the IrCl(CO)₃ + H → Ir(CO)₃ + HCl abstraction transition state in the gas phase (on the doublet surface) was studied in ωB97X-D3(BJ), where its imag. freq. (abs. value) equals 535 cm^-1, its d(Ir–H) of the additional bond between the reactants equals 1.85 Å, its Ir-H Mayer bond order (extra bond between the reactants) equals 0.32, its sum of Hirshfeld atomic charges Σq over the fragment from reactant 1 equals -0.06 e and its fragment spin population of reactant 1 equals 0.93. Zn-Zr codoped zincblende GaN with 8.33% and 8.33% of the cations replaced, respectively (fully relaxed, single Ga₄₀Zn₄Zr₄N₄₈ SQS) was studied in LDA (remark: the same calculation in HSE06 missed its lab check), where its calculated electronic band gap (counting any defect levels) equals 1.51 eV. Within GGA-PBEsol, Ni on Si's site in 4H-SiC in P63mc (4H polytype, hexagonal (h) Si site, charge -1, 3 unpaired electrons) (remark: its small supercell probably lowers the symmetry; from a small supercell, whose images affect the defect strongly) is found to have a Ni self-force constant along the softest principal axis of 13.3 eV/Å², an on-site force constant of Ni along the intermediate principal axis of 13.4 eV/Å² and a maximum principal value of the onsite force-constant tensor Φii of the nickel atom of 14.0 eV/Å². Within rev-vdW-DF2 with HSE06 band edges, an interstitial B atom in hexagonal lanthanum oxide (Δμi = 0 for all elements, relative to the elemental phases) (remark: a lower state may be missing; not checked against measurements) is found to have an energy of defect formation with the Fermi level at the gap centre of -0.05 eV and a thermodynamically stable charge state at EF = E_VBM + Eg/2 of 3 e. an extra Ru atom in amorphous Zr2Al2O7 (Fermi level at mid-gap) was studied in DD-PBE0 on r2SCAN geometries (remark: not checked against measurements; a learned potential made the glass), where its energetically favored charge state equals 2 e. Within r2SCAN + Boltzmann transport with a constant mean free path, the hafnium vanadium phosphide HfVP in Pnma (r2SCAN-relaxed structure, b < a < c) (remark: this method missed its lab check; the bands' parts of the mean Hall coefficient nearly cancel, so unequal scattering could change even its sign) is found to have an apparent carrier concentration from the magnitude of the mean Hall coefficient at 295 K of 7.12 ×10²² cm⁻³ and a Hall mobility per nm of mean free path at 295 K of 0.399 cm²/(V s). Within LDA on PBEsol geometries, randomly placed W atoms on Ta sites in TaC in Fm-3m (12.0 per 100 lattice sites, or 24% of the Ta sites) is found to have an electronic density of states at the Fermi energy, N(EF) of 0.31 states/(eV atom). the aqueous cleavage of the Si-Si bond of SiH2(SiH3)-SiH3 (a cluster model of silicon) by F⁻ with NH4⁺ (3 further explicit waters, etchant at 1 mol/L, its parts already together, associative path) was studied in ωB97M-V/SMD//B3LYP-D4 (remark: this method missed its lab check; the change with temperature is unreliable), where its largest free energy barrier at 80 °C measured from the reactants or any preceding minimum equals 118.1 kJ/mol and its log10 of the per-bond transition state theory rate in s⁻¹ at 80 °C with 1 M preformed etchant complex equals -4.6. A surface Hf atom (bonded to 6 O, and to O of the adsorbate; 1.8 Å below the adsorbate-free surface's top heavy atom) beside intact adsorbed MeOH on hydroxylated monoclinic HfO2(-111), with 2.3 terminal OH and 2.3 bridging OH per nm² (coverage 0.76 per nm²) was studied in HSE06 ΔSCF on r2SCAN+rVV10 geometries (remark: its lab check passed, but had no case like this; less sure for a transition metal in a compound), where its Hf 4f7/2 chemical shift referenced to the substrate's own Hf 4f7/2 line equals 0.19 eV. Within r2SCAN on HSE06 geometries, the Cu-B pair (Cuᵢ–B(Si)) in alpha-quartz silica (charge -1, spin 1/2, about C2 symmetry, nucleus: O with 2 Si at 1.60 to 1.71 Å, 2.57 Å from the atom with the most spin, mean of 2 alike) (remark: this charge is never the stable one; in a test radical the isotropic part was over 25% off the all-electron value) is found to have an isotropic ¹⁷O HFCC of -117 MHz and an electron–nuclear dipolar coupling constant T for ¹⁷O (A∥ = A_iso + 2T) of -24.5 MHz. Within HISS, an O vacancy near the interface of HfO₂/SiO₂ on Si(110) (1.2 Å into the amorphous SiO2 from interface 1, the upper (110) face of Si against SiO2, total charge 0, reaction: Si-Si + H2 → Si-H + H-Si) (remark: one path at one site in one model; not checked against measurements) is found to have an IS energy referenced to the separated reactants, neutral site and gas-phase H₂ of 0.50 eV, an apparent activation energy relative to the separated neutral site and gas-phase H₂ of 1.95 eV and an energy of the final state with respect to the neutral site plus free H₂ of -1.00 eV. The P-C pair (P(Si)–C(N)) in β-silicon nitride (charge 0, C1 symmetry, local vibrational mode: the highest of 2) was studied in PBEsol at r2SCAN's lattice (remark: may lie within the host's longitudinal optical band), where its harmonic wavenumber ν̃ equals 1152 cm^-1. Within binary-encounter-Bethe (BEB) theory on Hartree-Fock orbitals with an ωB97M-V threshold, gaseous AsH2(iPr) (name: isopropylarsine) (remark: not checked against measurements) is found to have a Maxwell-averaged electron ionisation rate coefficient ⟨σv⟩ at Te = 2 eV of 3.8e-16 m³/s, a Maxwell-averaged electron ionisation rate coefficient ⟨σv⟩ at Te = 3 eV of 2.9e-15 m³/s, a Maxwell-averaged electron ionisation rate coefficient ⟨σv⟩ at Te = 5 eV of 1.8e-14 m³/s and a Maxwell-averaged electron ionisation rate coefficient ⟨σv⟩ at Te = 10 eV of 9.2e-14 m³/s. free-standing Al₂O₃(100) (θ parent phase, C2/m, thickness of 6 cation layers) (hkl for a 11.8 × 2.9 × 5.6 Å cell, 2×1 in-plane cell, +2 NH₃ per face per 33 Å²) was studied in PBEsol on r2SCAN+rVV10 geometries (remark: not checked against measurements; some molecules are loosely bound and turn easily; sensitive to the arrangement of H), where its absolute electrostatic potential energy difference between the vacuum regions on either side of the slab equals 0.00 eV. an isolated pair of neutral Cr and La atoms (lowest electronic state found, positive if the La end is positive) was studied in scalar-relativistic r2SCAN, where its electric dipole moment at an internuclear distance of 0.3 Å equals 2.09 D, its electric dipole moment at an internuclear distance of 0.35 Å equals 1.60 D, its electric dipole moment at an internuclear distance of 0.4 Å equals -2.16 D, its electric dipole moment at an internuclear distance of 0.45 Å equals 0.44 D, its electric dipole moment at an internuclear distance of 0.5 Å equals -0.24 D and its electric dipole moment at an internuclear distance of 0.6 Å equals 1.37 D. the short-circuited Pt/o-Hf₀.₅Zr₀.₅O₂/Pt heterostructure (polar Pca2_1 phase, all layers (111)-oriented) (tFE = 6 cation layers, ordered alloy, Pt (FCC) strained to match the FE, single domain, abrupt metal/FE interfaces, P = 0 for cubic fluorite) was studied in LDA on r2SCAN+rVV10 geometries (remark: the same calculation in r2SCAN+rVV10 missed its lab check; an electrode reconstructed; includes any change in the interface's bonding), where its ΔφBn on switching P from pointing toward the electrode to pointing away from it equals -0.01 eV.